solid solution of sodium in titanium at a temperature of 800 K by DFT (r2SCAN) → grain boundary segregation free energy -0.254 eV, most negative segregation energy -0.279 eV, excess volume per solute atom 5.230 Å³
P41212 SiO2(101) on monolayer ZrS2 by r2SCAN+rVV10 (remark: this method missed its lab check) → zero-frequency relative permittivity of the film's bulk crystal in the out-of-plane direction 4.01, bulk electronic dielectric constant of the film material normal to the interface 2.25